Q: What does DFT (LDA) give for Pt2Pd2Ni2AlGa (space group Pmmm) (2 + 2 superlattice) (remark: doubtful: it includes the strain energy of another functional's geometry)?
A: The formation energy per atom is -0.5 eV atom⁻¹.

Task: estimate the SG4 result for rhombohedral InScSe$_2$ (space group #160).
Answer: formation energy per atom -1.1 eV atom⁻¹

Q: What does DFT-PBEsol give for monoclinic CoCuTiW (space group #6)?
A: The formation energy per atom is 0.0 eV atom⁻¹.

Task: estimate the optB88-vdW result for tetragonal LaN$_2$W (space group #123) (remark: doubtful: it includes the strain energy of another functional's geometry).
Answer: formation energy per atom -1.3 eV atom⁻¹